{"compound": "low-density amorphous structure of InGaZnO4 at 4.75 grams per cubic centimetre", "system": "Ga atom (with a share of the trapped electrons; neighbours O at 1.87, 1.89 and 1.94 Å; nearest metal In at 2.95 Å; 1.7 Å from the defect) at an O vacancy (charge 0; the missing O was bonded to 1 In, 1 Ga and 1 Zn; nearest metals In at 1.7 Å, Ga at 1.7 Å, Zn at 2.4 Å, Ga at 3.0 Å and Zn at 3.7 Å)", "method": "r²SCAN ΔSCF", "remark": "not checked against measurements; a learned potential made the glass", "Ga 2p BE shift vs. mean Ga BE of the defect-free film [eV]": -0.18}
{"compound": "hydroxylated α-cristobalite SiO2(101) (single silanols, 4.9 OH/nm²)", "system": "C atom (in C6H16MoN3; bonded to N and 3 C) of the adsorbed product of the step O-Mo(NtBu)2(NMe2)* → O-Mo(NtBu)(NMe2)(NH)* + Me2C=CH2 (earlier: Mo(NtBu)2(NMe2)2 binds at O-H and loses NMe2 as HNMe2), adsorbed at a surface density of 0.61 × 10¹⁴ per cm²", "method": "r²SCAN on r²SCAN+rVV10 geometries", "remark": "the product may have lower forms", "ground-state q_Bader(C) [e]": 0.44, "q_Bader(C) with the core hole (hole charge included) [e]": -0.67, "gain in QTAIM electron population of the adsorbate due to the core hole (exaggerates the charge transfer)": 0.11}